Calculated properties

PbPt8 (I4/mmm, tetragonal); SevenNet-l3i5 (machine-learned potential); bulk modulus B_0 195 GPa
NiLuSi2 (Cmcm, orthorhombic); PBEsol; formation enthalpy -0.73 eV/atom
Sn4PdLa (Cmcm, orthorhombic); BLYP (remark: doubtful: it includes the strain energy of another functional's geometry); formation enthalpy -0.29 eV/atom
Cr5Re2 (I4/mmm); r²SCAN (remark: doubtful: the reference from which the result counts may be unsound); formation enthalpy 0.22 eV/atom